Computed values

r²SCAN predicts that the S_Te defect (next to 4 Ag and 2 Bi) in BiAg3Te4 (C2/m) (1 in 12) has a density of states within about 0.4 eV of the Fermi level of 0.410 states/eV per atom.

r²SCAN predicts that the Pb_Al defect (next to 6 Al, 3 Co, 2 Ni and 3 Ru) in Al3NiCoRu (P3m1) (1 in 18) has a lattice constant a of 4.123 Å, a lattice constant c of 5.059 Å, a mean distance from the doped site to its 14 nearest neighbours of 2.762 Å and a change in volume per atom of 2.603 %.

HSE predicts that a neutral C vacancy in Ta5VCN5 (P3m1) (48-atom cell) has a density of states within about 0.4 eV of the Fermi level of 0.159 states/eV per atom.

SevenNet-l3i5 (machine-learned potential) gives the (101) surface of NaMgSb (P4/nmm) (11.8 Å film) a surface energy of 0.50 J/m2.

MACE-MPA-0 (machine-learned potential) gives the V_Na× defect in a sheet of HfNa2I6 (36-atom cell, from the pure elements) a formation energy of 2.48 eV.

HSE06+D3 gives a 2D sheet of diantimony trisulfide (Sb2S3) (P21/c) (2 layers) a calculated band gap of 2.65 eV. In experiments on bulk Sb2S3 (orthorhombic, Pnma), the band gap is 1.72 eV (298 K, direct).

HSE predicts that SnIn2Au6 (100) (C2/m) (8.7 Å film) has a calculated band gap of 0.00 eV.

bond-order (force field) gives the (100) surface of ZnTe (P42/mnm) (18.5 Å film) a surface energy of 0.47 J/m2. When ZnTe (F-43m) is measured, the surface energy is 0.56 J/m² ((110) face, fracture energy, fracture experiments).